DFT results

r²SCAN run on La2MgPt4Sn3 (P-4m2) finished: average volume of lanthanum atoms by Bader partitioning = 23.0 Å^3, average volume of magnesium atoms by Bader partitioning = 6.4 Å^3, average volume of platinum atoms by Bader partitioning = 27.8 Å^3, average volume of tin atoms by Bader partitioning = 20.2 Å^3
r²SCAN run on triclinic Y4Cu7O16 (#2) finished: average volume of yttrium atoms by Bader partitioning = 11.8 Å^3, average volume of copper atoms by Bader partitioning = 9.1 Å^3, average volume of oxygen atoms by Bader partitioning = 11.8 Å^3
r²SCAN run on Sc4Ag2ZnGa (R-3m) finished: average volume of scandium atoms by Bader partitioning = 12.2 Å^3, average volume of silver atoms by Bader partitioning = 27.2 Å^3, average volume of zinc atoms by Bader partitioning = 24.6 Å^3, average volume of gallium atoms by Bader partitioning = 27.4 Å^3
r²SCAN run on cubic Pd2AgSn (#225) finished: average volume of palladium atoms by Bader partitioning = 17.1 Å^3, average volume of silver atoms by Bader partitioning = 15.7 Å^3, average volume of tin atoms by Bader partitioning = 16.9 Å^3
r²SCAN run on orthorhombic VIr (#63) finished: average volume of vanadium atoms by Bader partitioning = 9.0 Å^3, average volume of iridium atoms by Bader partitioning = 18.4 Å^3
r²SCAN run on tetragonal MgZrCo2 (#123) finished: average volume of magnesium atoms by Bader partitioning = 5.8 Å^3, average volume of zirconium atoms by Bader partitioning = 14.0 Å^3, average volume of cobalt atoms by Bader partitioning = 21.1 Å^3
r2SCAN+rVV10 run on orthorhombic vanadium pentafluoride (VF5) (#19) finished: average volume of vanadium atoms by Bader partitioning = 5.9 Å^3, average volume of fluorine atoms by Bader partitioning = 13.8 Å^3
r2SCAN+rVV10 run on tetragonal LaMnSb2 (#129) finished: average volume of lanthanum atoms by Bader partitioning = 23.2 Å^3, average volume of manganese atoms by Bader partitioning = 16.4 Å^3, average volume of antimony atoms by Bader partitioning = 32.9 Å^3
r²SCAN run on rhombohedral SrNiPdGa (#160) finished: average volume of strontium atoms by Bader partitioning = 20.7 Å^3, average volume of nickel atoms by Bader partitioning = 18.7 Å^3, average volume of palladium atoms by Bader partitioning = 24.4 Å^3, average volume of gallium atoms by Bader partitioning = 19.5 Å^3
r²SCAN run on monoclinic BaSr6Au3 (#11) finished: average volume of barium atoms by Bader partitioning = 55.2 Å^3, average volume of strontium atoms by Bader partitioning = 32.2 Å^3, average volume of gold atoms by Bader partitioning = 58.3 Å^3
r2SCAN+rVV10 run on Rb3CeBi3S8 (R-3m) finished: average volume of rubidium atoms by Bader partitioning = 28.2 Å^3, average volume of cerium atoms by Bader partitioning = 18.5 Å^3, average volume of bismuth atoms by Bader partitioning = 22.2 Å^3, average volume of sulfur atoms by Bader partitioning = 32.8 Å^3
r²SCAN run on monoclinic CsF4 (#14) finished: average volume of cesium atoms by Bader partitioning = 36.0 Å^3, average volume of fluorine atoms by Bader partitioning = 15.2 Å^3